- Sr3Ge2As4 [P21/c, #14]: r2SCAN optical dielectric constant calculated with r2SCAN 9.73
- Ca4Te3Se [P-4m2, #115]: r2SCAN optical dielectric constant calculated with r2SCAN 4.81
- ZnAl4As4Se [R3m, #160]: r2SCAN optical dielectric constant calculated with r2SCAN 7.85
- Ag2SbSe3 [C2/m, #12]: r2SCAN optical dielectric constant calculated with r2SCAN 14.47
- Nb9O21(AsO4) [I-4, #82]: r2SCAN optical dielectric constant calculated with r2SCAN 5.06
- AgMgGaSe3 [Cm]: r2SCAN optical dielectric constant calculated with r2SCAN 6.30
- Ga4SnO7 [Pmn21, #31]: r2SCAN optical dielectric constant calculated with r2SCAN 3.54
- Mg4Te3Se [Pmm2, #25]: r2SCAN optical dielectric constant calculated with r2SCAN 4.84